TlBaPS4 (#11) by r2SCAN+rVV10 -> shortest P–S bond length 2.02 Å, shortest Ba–S bond length 3.12 Å, shortest Tl–S bond length 3.21 Å
ruthenium iridium boride (RuIrB2) (#187) by r2SCAN -> shortest Ru–B bond length 2.18 Å, shortest Ir–B bond length 2.20 Å
cesium ruthenium iridium arsenide (CsRuIrAs2) (#119) by r2SCAN -> shortest Ir–As bond length 2.43 Å, shortest Ru–As bond length 2.43 Å, shortest Cs–As bond length 3.72 Å
Zr5TiZn6 (Cmmm) by r2SCAN -> shortest Ti–Zn bond length 2.76 Å, shortest Zr–Zn bond length 2.81 Å
YHTe (P-6m2) by r2SCAN -> shortest Y–H bond length 2.31 Å, shortest Y–Te bond length 3.14 Å
Cs4TeO5 (#79) by r2SCAN -> shortest Te–O bond length 1.86 Å, shortest Cs–O bond length 2.94 Å
tantalum nickel phosphide (TaNiP) (#11) by r2SCAN -> shortest Ni–P bond length 2.23 Å, shortest Ta–P bond length 2.41 Å
BeInCl3 (C2/m) by r2SCAN+rVV10 -> shortest Be–Cl bond length 1.98 Å, shortest In–Cl bond length 3.10 Å
Au-Sn compound AuSn (#225) by r2SCAN -> shortest Au–Sn bond length 2.85 Å
CsNa2SbS4 (#121) by r2SCAN+rVV10 -> shortest Sb–S bond length 2.34 Å, shortest Na–S bond length 2.80 Å, shortest Cs–S bond length 3.49 Å
AgAuGa2S4 (I-4) by r2SCAN -> shortest Ga–S bond length 2.29 Å, shortest Au–S bond length 2.52 Å, shortest Ag–S bond length 2.54 Å
Rb2BiF7 (C2/c) by r2SCAN -> shortest Bi–F bond length 2.05 Å, shortest Rb–F bond length 2.78 Å
europium platinum bromide (EuPtBr6) (#15) by r2SCAN+rVV10 -> shortest Pt–Br bond length 2.48 Å, shortest Eu–Br bond length 3.05 Å
PI3 (P63) by r2SCAN+rVV10 -> shortest P–I bond length 2.48 Å
W-Pt-Sn compound WPt12Sn3 (#123) by r2SCAN -> closest Pt–Pt contact distance 2.75 Å, shortest W–Pt bond length 2.75 Å, shortest Pt–Sn bond length 2.81 Å
Sc2PtCu2AuAl2 (#115) by r2SCAN -> shortest Cu–Al bond length 2.71 Å, shortest Pt–Al bond length 2.71 Å, shortest Sc–Cu bond length 2.72 Å, shortest Sc–Pt bond length 2.72 Å, shortest Sc–Au bond length 2.75 Å